DFT results

When MoCu5 (P2/m) is calculated with DFT-PBEsol, the electronic density of states near the Fermi level (within about 0.4 eV) is 0.546 states/eV per atom.
When a (110) slab of Ge (germanium) (P4$_{2}$/mnm) (H-terminated 9.2 Å slab) is calculated with DFT (LDA), the IP is 5.26 eV.
We ran DFT-PBEsol on Pt2Pd10AsP (I4/mmm) and found that its average volume per atom is 15.0 Å³ per atom.
When V substituting for Au in AuIn2 (Fm-3m) (1 in 8) is calculated with PBEsol+DMFT, the largest long-lived d-shell local moment in the paramagnetic state is 3.113 μB and the maximum short-time (τ = 0) d-shell moment is 3.381 μB.
We ran DFT-PBEsol on neutral antisite As on the W sublattice in WAs$_{2}$ (tungsten diarsenide) (C2/m) (36-atom host supercell, As-rich regime) and found that its defect formation energy is 1.97 eV.
When a (001) slab of PdTiP (Pnma) (7.3 Å thick) is calculated with DFT-PBEsol, the calculated band gap is 0.00 eV.
When ZnHgSTe (P2) is calculated with HSE06+D3(BJ) (remark: doubtful: it includes the strain energy of another functional's geometry), the heat of formation is -0.36 eV/atom.
We ran DD-RSH-CAM on VBa$_{2}$N$_{3}$ (Cmcm) and found that its calculated max. energy gap near E$_{F}$ is 2.215 eV and its calculated E$_{gap}$ (HOMO-LUMO) is 2.215 eV.
We ran mBEEF on an Au substitutional on Ag in L21 InAg$_{2}$Sc (on 1 of 16 sublattice sites) and found that its electronic density of states near the Fermi level (within about 0.4 eV) is 0.371 states/eV per atom.
When the (10-10) surface of TiPdAl (P63/mmc) (3.8 Å film) is calculated with DFT-r2SCAN, the WF is 4.54 eV.
We ran DFT-HSE06 on a neutral vacancy on the Sn sublattice (site 2 of 2) in Sn$_{2}$ZnCd$_{3}$O$_{8}$ (Pm) (simulation box of 28 atoms) and found that its total spin moment m$_{s}$ of the cell is 4 μB and its maximum spin magnetic moment on a single atom is 0.746 μB.
We ran DFT-r2SCAN on Co substituting for Au in L10 AuCu (P4/mmm) (1 in 16) and found that its electronic density of states near the Fermi level (within about 0.4 eV) is 0.311 states/eV per atom, its spin polarization P close to the Fermi level is -15.56 %, its total spin moment m$_{s}$ of the cell is 1.827 μB and its maximum spin magnetic moment on a single atom is 1.945 μB.